Computed values

Formula, Case, Method, Remark, Interatomic distance between bonded Hf and O atoms [Å], Shortest Hf-C bond distance [Å], Longest Hf–C bond length [Å], Closest Hf–Ru contact distance to the surface [Å], Largest Hf(adsorbate)–Ru(surface) bond distance [Å], z − z(top heavy atom of the adsorbate-free surface) [Å]
bare (0001)-oriented ruthenium surface, "Hf atom (bonded to O and 7 C, and to 3 Ru of the surface) of intact adsorbed Hf(MeCp)2Me(OMe), coverage 0.63 per nm²", r²SCAN+rVV10, "partly dissociated, with a bond stretched by over 18%; at best metastable, as a reacted form is lower", 1.97, 2.38, 2.78, 2.67, 3.51, 2.4